First-principles data

| Formula | Space group | Case | Functional | Remark | Result | experiment |
|---|---|---|---|---|---|---|
| CrPt | Pmma | - | RPA@r2SCAN | not the ground state; doubtful | heat of formation -0.28 eV per atom | - |
| Cs2NaYbCl6 | Fm-3m | +2.4% biaxial strain in the (001) plane | r2SCAN | - | V/N 31.2 Å3/atom | - |
| SnPt2Se6 | C2/m | -0.5% strain applied along the [010] axis | r2SCAN+D3(BJ) | - | harmonic average of the effective mass of holes over crystal directions 0.484 m_0; elastic strain energy 0.232 meV/atom; uniaxial stress σ (positive in tension) -0.619 GPa | - |
| Sr6IrO | P-31m | on the lattice of Ba6IrO | PBEsol | doubtful: the average over energy may be far from the value at the Fermi level itself, and can even change the other way | near-Fermi-level density of states (DOS, window half-width ≈ 0.2 eV) 0.690 states/eV per atom | - |
| CdAs2 | I4122 | - | sX-LDA | - | calculated direct gap Eg,dir 1.151 eV; median photon energy of the optical transitions 3.311 eV | - |
| Ti3MoSi4 | Pmmm | - | SOGGA | - | heat of formation -0.58 eV per atom | - |
| TaMn2Ga | P4/mmm | - | WC | - | net spin moment 0.53 Bohr magnetons per atom | - |
| TiNbCo6 | Fm-3m | - | r2SCAN | - | V/N 11.4 Å3/atom | - |
| ordered Al0.5Ga0.5Te | Cm | biaxial ε∥ = +1.5%, (001) plane | LDA | - | harmonic average of the effective mass of holes over crystal directions 0.229 m_0 | - |
| cubic perovskite TlNiF3 | - | biaxial ε∥ = -2%, (110) plane | r2SCAN+rVV10 | - | net spin moment 0.00 Bohr magnetons per atom | unstrained TlNiF3 (6H, P63/mmc): saturation moment per atom = 0.084 μB (77 K) |
| CrPt6Mn | P4/mmm | - | rSCAN | - | near-Fermi-level density of states (DOS, window half-width ≈ 0.2 eV) 0.994 states/eV per atom; spin polarization ratio near the Fermi energy 41.08 %; largest on-site spin moment 3.919 Bohr magnetons | - |
| ordered Hf0.25Ti0.75O2 | Immm | +1.6% strain applied along the [100] axis | r2SCAN+D3(BJ)-ATM | - | calculated direct gap Eg,dir 2.504 eV | - |